DFT results

Formula  Space group  Method  Bulk modulus [GPa]
LaCl$_2$I  R$\bar{3}$m, #166  PET-OMAD-S+D3(BJ) (machine-learned potential)  46
AuSb  P2$_1$/m, #11  PBEsol  104
Na$_2$SrBiF  P4/mmm, #123  PBEsol  34
CaLaNi  Cmcm, #63  SevenNet-l3i5 (machine-learned potential)  35
BaHN  I4mm, #107  SevenNet-l3i5 (machine-learned potential)  35
SrCu3O4  Cmmm  MACE-MPA-0 (machine-learned potential)  74
Ca$_3$Mg$_2$Cu$_2$As$_4$  P$\bar{3}$m1, #164  PET-OMAD-S (machine-learned potential)  59
Sc$_4$HfRu  P4/mmm, #123  HSE06  80